First-principles data

## 1T-platinum(IV) selenide, on the lattice of PtS2
rev-vdW-DF2 results
bulk modulus K: 124 GPa

## Hf2SrBaO6 (space group P4/mmm), +2% uniaxial strain along [110]
HSE06@PBE results
calculated electronic band gap: 5.31 eV

## SnC (tin monocarbide) (space group I-4m2)
PBE results
remark: doubtful
density of states within about 0.2 eV of the Fermi energy: 0.172 states/eV per atom

## Ge8SSe4Te3 (space group Pm)
LDA results
hole effective mass (harmonic mean over directions): 0.337 m0

## Al2Co2Ti (space group I4/mmm), +2% biaxial strain in the (001) plane, other dimensions held
PBE results
density of states within about 0.2 eV of the Fermi energy: 0.938 states/eV per atom
spin polarization ratio near the Fermi energy: -23.80 %
largest atomic spin magnetic moment: 1.380 μ_B
strain energy: 8.858 meV per atom
avg. in-plane stress (+ = tension): 5.252 GPa

## Hf4N3 (space group I4/mmm)
PBEsol results
unit-cell parameter a: 4.487 Å
c-axis lattice parameter: 9.032 Å
density: 13.81 g/cm³
⟨d_NN⟩: 2.208 Å
shortest bond length from Hf to its first coordination sphere: 2.160 Å
distance from Hf to its farthest first-shell neighbor: 2.258 Å

## ZrTe2, sheet, +6% biaxial strain in its plane
LDA results
lowest Γ-point phonon frequency excluding acoustic modes (imaginary reported as negative): 101.7 cm⁻¹

## Zn4PtFeMn2 (space group Pmmm), -1% uniaxial strain along [100]
PBEsol results
unit-cell parameter a: 2.677 Å
b lattice parameter: 5.297 Å
c-axis lattice parameter: 7.350 Å
density: 9.915 g/cm³
⟨d_NN⟩: 2.606 Å
shortest bond length from Pt to its first coordination sphere: 2.649 Å

## ordered Si0.5Ge0.25Sn0.25 (space group Pmm2)
PET-MAD-S 1.6 (machine-learned potential) results
lowest Γ-point phonon frequency excluding acoustic modes (imaginary reported as negative): 89.90 cm⁻¹

## InSc2N3 (space group P-3m1), at 4.5 GPa
revPBE results
hole effective mass (harmonic mean over directions): 0.420 m0

## ordered GaSe0.5S0.5 (space group P3m1), +2% uniaxial strain along [1-100]
SevenNet-l3i5+D3(BJ) (machine-learned potential) results
volume: 23.2 Å³ per atom

## PbZrO3 (lead zirconium oxide) (space group P4mm)
PBEsol results
average electron effective mass: 0.33 m0